When the reaction SiCl2N(CH3)2* → SiClN(CH3)2* + Cl* on Si/Ti-terminated C54-TiSi2(131) (axes a < b < c) is calculated with harmonic transition-state theory on optB88-vdW//rev-vdW-DF2 (remark: the same calculation in rev-vdW-DF2 missed its lab check on barriers; a reactant or product has no intact minimum), the log10 kf(200 °C) in s⁻¹ is 12.6, the log10 kf(300 °C) in s⁻¹ is 12.6 and the log10 kf(400 °C) in s⁻¹ is 12.7.
We ran rev-vdW-DF2//r2SCAN+rVV10 on the reaction CBr4(g) → CBr3* + Br* (dissociative adsorption; CBr3 goes to the As atom and Br to the Ga atom) at two bonded surface atoms (bare Ga and bare As) on bare GaAs(110) surface (1.35 nm² simulation cell) (remark: not checked against measurements) and found that its adsorption energy prior to reaction, negative for binding is -0.55 eV and its energy change on going from the separated reactants to the product is -2.10 eV.
We ran RPBE//r2SCAN+rVV10 on the reaction 2 N (adatoms) → N2(g) (desorption of a group V dimer) at two adatoms in neighbouring hollows (bare N and bare N) on clean GaN(0001) with N adatoms (not counting the cost of moving one adatom there from the 2×2 pattern, 1.05 nm² cell) (remark: not checked against measurements) and found that its ΔE to the non-interacting products (reaction energy) is -0.81 eV.
We ran r2SCAN on an O atom (bonded to 1 In and 3 Zn; 3.31 Å from the defect) at an O vacancy holding one H (charge +1; as H on metal; the missing O was bonded to 1 In and 4 Zn; nearest metals Zn at 1.8 Å, Zn at 2.2 Å, In at 2.2 Å, Zn at 2.6 Å and Zn at 2.7 Å) in a-In-Zn-O (cation ratio In:Zn = 1:5) (remark: not checked against measurements; a learned potential made the glass; without the cell's charged background, about 0.2 eV higher per unit of positive charge; with the core hole its sign may differ) and found that its initial-state contribution to the O 1s binding energy shift from the average over O atoms in the defect-free film is 0.37 eV and its ΔEB(O 1s, initial state) with respect to the same site in the defect-free cell is -0.27 eV.
When Mo(PF₃)₆(ads) on Si-terminated MoSi₂(112), tetragonal phase is calculated with rev-vdW-DF2 (remark: this method missed its lab check), the adsorption energy E_ads (negative = bound) is -0.51 eV and the E_f (vs. Mo(s), HF(g), PH₃(g), H₂(g)) is -11.97 eV.
We ran HSE06 on P incorporated on the Si sublattice (P_Si) in quartz (silicon dioxide) (P3₂21) (charge 0, spin 1/2, about C2 symmetry, nucleus: O with 1 Si at 1.62 Å and 1 P at 1.67 Å, 1.67 Å from the atom with the most spin, mean of 2 alike) (remark: this charge is never the stable one) and found that its a_iso(¹⁷O) is -144 MHz, its ¹⁷O anisotropic hfi parameter (A∥ − a)/2 is -29.2 MHz, its CQ(¹⁷O) is -6.15 MHz, its nuclear quadrupole coupling asymmetry η is 0.48, its spin density integrated over the atom's Voronoi cell is 0.177 electrons and its s contribution to the site's PAW-sphere spin magnetisation is 0.016 electrons.
We ran r2SCAN+rVV10 on polar orthorhombic ZrO₂ with both Sn substitution (3.12% of cation sites) and uncompensated O-site vacancies (3.12% of O sites) (zero stress, single Zr₃₁SnO₆₂ SQS cell, homogeneous polarization switching with polar and spacer layers interchanged) and found that its V/N_cation at the transition state is 34.05 Å³ and its calculated E_gap (at the transition state) is 1.9 eV.
We ran PBEsol on Pd hopping between interstitial positions in 3C-carborundum (path: the lowest for long-range travel, charge 0) (remark: a rival form or path lies close; not checked against measurements) and found that its pressure derivative of the migration barrier, dE_m/dP is 2.3 Å³, its lowest slope of migration energy vs. tensile biaxial strain in the (001) plane among hop orientations is -80 meV/%, its dE_m/dε for in-plane biaxial strain, (001) plane (ε > 0 in tension, max. over orientations) is -21 meV/%, its lower limit over orientations of the slope of hopping barrier versus tensile strain, uniaxial loading along [110] is -152 meV/% and its maximum strain derivative of the migration barrier over orientations, uniaxial stress along [110] (tensile strain positive) is 68 meV/%.
We ran rev-vdW-DF2 + harmonic transition-state theory on N penetration into W(110) (N at 1.8 at./nm², from its strongest binding site on the surface to its strongest within 2.15 Å below it) and found that its log₁₀[k(200 °C)/s⁻¹] is -15.1, its log₁₀[k(300 °C)/s⁻¹] is -10.2 and its log₁₀[k(400 °C)/s⁻¹] is -6.8.
We ran r2SCAN on HSE06 geometries on a complex of a H interstitial defect and substitutional Au (Hᵢ–Au_Si) in c-elemental silicon (charge 0, spin 1, about Cs symmetry, nucleus: Si with 3 Si at 2.33 to 2.35 Å and 1 Au at 2.36 Å, 2.36 Å from the atom with the most spin) (remark: the ground state is unsure) and found that its spin density integrated over the atom's Voronoi cell is 0.106 electrons.
When the reaction Hf* + F* + Hhfac(g) → Hf(hfac)* + HF(g) at a top Hf atom (originally bonded to 5 F and 1 O) on amorphous HfO₂ surface with an F coverage of 6.7 nm⁻² (in-plane supercell area: 1.19 nm2) is calculated with rev-vdW-DF2//r2SCAN+rVV10 (remark: not checked against measurements; a state may be metastable; one patch of a glass that a learned potential made; the surface is metastable, as it has a lower form), the reaction energy for uptake of the ligand is -0.20 eV.
When the reaction Si-O + NH3 → Si-NH2 + H-O of one molecule with one Si-O bond in methylated silica glass (SiCOH) with three Si atoms for every two methyl groups (simulation cell Si₂₇C₁₈O₄₅H₅₄) (r(Si–O) = 1.63 Å, θ(Si–O–Si) = 138°, one bond selected for low E_product, attacked Si CN = 3 (O) + 1 (C), leaving O CN = 2 (Si)) is calculated with rev-vdW-DF2 on r2SCAN+rVV10 geometries (remark: the same calculation in r2SCAN+rVV10 missed its lab check on reaction energies; the glass is a bond-switching model), the energy change on reaction, starting from the free gas and the gas-free glass (negative when favoured) is 0.00 eV.
When an O atom (bonded to 4 In; 3.76 Å from the defect) at interstitial H (charge -1; as a hydroxyl; nearest metals In at 2.6 Å, Zn at 2.6 Å, In at 2.7 Å, In at 2.8 Å and Zn at 2.9 Å) in amorphous In-Ga-Zn oxide (In:Ga:Zn = 10:1:1) is calculated with LAK on r2SCAN geometries (remark: such values missed their lab check; a learned potential made the glass; it may ionize in a larger cell; metals trap two of the electrons, and in HSE06 such forms are almost never as stable as charge +1), the NQCC C_Q for ¹⁷O is 1.62 MHz.
We ran PBE0-D4//rev-vdW-DF2 on solid V(thd)2O (molecular crystal, space group P21, 2 formula units per primitive cell, an ordered model of a disordered crystal) (remark: the same calculation in rev-vdW-DF2 missed its lab check on differences between like compounds) and found that its energy of sublimation in the static-lattice approximation is 125.4 kJ mol⁻¹, its estimated sublimation enthalpy ΔH_sub at 298 K (static ΔE_sub − 2RT) is 120.4 kJ mol⁻¹ and its change in D4 dispersion energy on sublimation (static, gas minus crystal) is 146.0 kJ mol⁻¹.
We ran LAK on r2SCAN geometries on a Ga atom (bonded to 5 O at 1.89 to 2.00 Å) in amorphous oxide with a metal composition of In:Ga:Zn = 2:1:1 (defect-free, melt-quenched sample 3) (remark: such values missed their lab check; a learned potential made the glass; the sign means little, as η is near 1) and found that its ⁷¹Ga QCC (C_Q) is -12.3 MHz.
When TiO₂ crystallized in the anatase phase ((100) film, -2% epitaxial strain, Imma phase) is calculated with PBEsol (remark: not checked against measurements), the E(strained) − E(stress-free) is 27.2 meV per formula unit and the avg. in-plane stress (tensile +, compressive −) is -6.8 GPa.
When the reaction HfCl(OH)₃(g) + e⁻ → HfCl(OH)₂⁺(g) + OH(g) + 2e⁻ is calculated with PBE0-D3(BJ)//ωB97X-D3(BJ) (remark: not checked against measurements), the thermodynamic threshold (T = 0 K) is 12.41 eV.
When the reaction acac* → CH3C(O)CC(CH3)O* + H* on Al-terminated RuAl(100) (acac: acetylacetonate) is calculated with harmonic transition-state theory on optB88-vdW//rev-vdW-DF2 (remark: the same calculation in rev-vdW-DF2 missed its lab check on barriers), the log10 kf(200 °C) in s⁻¹ is 4.3, the log10 kf(300 °C) in s⁻¹ is 6.1, the log10 kf(400 °C) in s⁻¹ is 7.4 and the lg(k_rev/s⁻¹) at 300 °C, site-normalised, unit coverages is 3.8.
When Rh incorporated on the Ga sublattice (Rh_Ga) in indium gallium zinc oxide (InGaZnO₄) (P2/m) (cation-ordered structure, total magnetic moment 0 μB for q = +2 and 1 μB for q = +1) is calculated with HISS (remark: such values missed their lab check), the vertical photoluminescence energy for electron capture at charge +2 is 1.82 eV and the optical ionization energy (vertical) for hole detrapping from charge +2 is 2.22 eV.
We ran rev-vdW-DF2 on an ordered monolayer of the phosphonic acid C11H25O4P (R-PO(OH)2 → RPO3H* + ½ H2, R = 11-hydroxyundecyl) on pristine Mo(110) (coverage 4.77 molecules nm⁻², 1 per surface cell) (remark: this kind of calculation missed its lab check; such tilts were far too large) and found that its tail tilt angle θ from the surface normal is 33 degrees.
When the second transition state in the aqueous cleavage of the Zr-O bond of Zr(OH)3-OZr(OH)3 (a cluster model of ZrO2) by Cl⁻ (3 further explicit waters, etchant at 1 mol/L, a path on which the metal first binds the new group; at this point: Zr-O breaks) is calculated with ωB97M-V/SMD//B3LYP-D4, the WBI(Zr–O_leaving) is 0.06, the IAO net charge q(Zr) of the central atom is 1.68 e and the partial charge on the leaving oxygen from intrinsic atomic orbital analysis is -0.87 e.
We ran r2SCAN+rVV10 on rescaled rev-vdW-DF2 geometries on O in place of one Ir atom 0.6 Å below the Si-terminated IrSi(011) surface (axes b < a < c, O relaxes off the site) (remark: the same calculation in rev-vdW-DF2 missed its lab check on pure metals) and found that its E_f(O_Ir) referenced to H₂O(g) − H₂(g) and solid Ir is 0.63 eV and its seg. energy (ref. like site at depth 3.5 Å, negative favors this site) is -1.33 eV.
When W impurity at the hcp Ru (11-22)[1-100] symmetric tilt GB (substitutional (Ru replaced), solute loading 1.06 atoms per nm²) is calculated with PBEsol + Landauer transport (remark: the same calculation in r2SCAN missed its lab check on pure metals' clean boundaries; may not be converged), the excess specific resistance relative to the clean boundary is 0.038 fΩ m², the resistance–area product (RA) is 0.431 fΩ m², the average reflection probability R is 41.9 % and the area-normalized Landauer conductance is 0.9715 ×10¹⁵ S/m².
We ran r2SCAN+rVV10 on a free-standing (101) film of 6 cation layers cut from tetragonal (P42/nmc) Hf0.5Zr0.5O2 (indexed on a 3.6 × 3.6 × 5.2 Å cell, Hf and Zr in alternate planes, bare, doped with 2 Y for Hf and 1 O vacancy per 45 Å² cell, dopants in the middle layers) (remark: not checked against measurements; the doped film is only metastable) and found that its mean CN_eff(Y) is 7.3, its mean Y–ligand bond length is 2.314 Å, its average Bader charge of Y is 2.25 e, its minimum Y–Y separation is 3.54 Å, its distance from the O vacancy to the nearest Y atom is 4.09 Å and its bond-vector change averaged over bonds far from the dopants is 0.13 Å.